{"compound": "ordered Zr0.75Ti0.25N", "space_group": "I4/mmm", "system": "point defect V_Zr^0 (site 1 of 2), 32-atom cell, from the pure elements", "method": "HSE", "remark": "doubtful: it includes the strain energy of another functional's geometry", "formation energy [eV]": 3.3}
{"compound": "FeMnTi2", "space_group": "Fm-3m", "system": "(110) surface, 6.2 Å film", "method": "GGA-PBEsol", "surface energy [J/m2]": 2.8}
{"compound": "Ti5Si", "space_group": "R32", "system": "(10-10) surface, 8.6 Å film", "method": "HSE", "work function [eV]": 3.3}
{"compound": "Mg3Y3PdCu2", "space_group": "P-62m", "system": "(10-10) surface, 6.4 Å film", "method": "vdW-DF2", "work function [eV]": 2.5}
{"compound": "GdRhSi", "space_group": "Pnma", "system": "(110) surface, 3.7 Å film", "method": "GGA-PBEsol", "work function [eV]": 3.4}
{"compound": "Mg12S10TeSe", "space_group": "C2", "method": "GGA-PBEsol", "highest zone-centre vibration of the computed cell [cm⁻¹]": 366.5, "energy of mixing from Mg6S5Se and Mg6S5Te in the C222 structure [meV/atom]": 0.870}
{"compound": "Ga4In2P3Sb3", "space_group": "P3m1", "system": "point defect V_In^0 (next to 3 P and 1 Sb), 48-atom cell", "method": "DFT-LDA", "remark": "doubtful", "net spin moment of the cell [μB]": 0.000, "largest spin moment on one atom [μB]": 0.000}
{"compound": "Cu2YO4", "space_group": "C2/c", "method": "r²SCAN", "lattice constant a [Å]": 7.964, "lattice constant b [Å]": 9.555, "lattice constant c [Å]": 5.633}
{"compound": "ZrScSi", "space_group": "P31m", "method": "DFT-LDA", "density of states within about 0.4 eV of the Fermi level [states/eV per atom]": 1.107}
{"compound": "MgSrGe", "space_group": "Pnma", "system": "(001) surface, 12.7 Å film", "method": "r2SCAN+D3(BJ)", "electron affinity [eV]": 2.1}
{"compound": "PdBr3", "space_group": "C2/m", "system": "sheet, 3 layers", "method": "r2SCAN+D3(BJ)", "work function [eV]": 6.0}
{"compound": "Rb2TeSe2", "space_group": "Cmc2_1", "method": "r²SCAN", "calculated band gap [eV]": 1.0}
{"compound": "Pt3Ti2Zr3", "space_group": "P6_3/mcm", "system": "point defect Ti_i^0, 32-atom cell", "method": "r2SCAN+SOC", "density of states within about 0.4 eV of the Fermi level [states/eV per atom]": 0.940}
{"compound": "SiTe2", "space_group": "P4_12_12", "method": "AM05", "formation energy [eV/atom]": 0.0}
{"compound": "Co2PbF6", "space_group": "P-31m", "system": "point defect O_i^0, 27-atom cell, from the pure elements", "method": "r²SCAN", "remark": "doubtful: two programs disagree under PBEsol", "formation energy [eV]": 0.4}
{"compound": "InPdPtLa", "space_group": "P6_3mc", "system": "(10-10) surface, 12.0 Å film", "method": "optB86b-vdW", "work function [eV]": 3.6}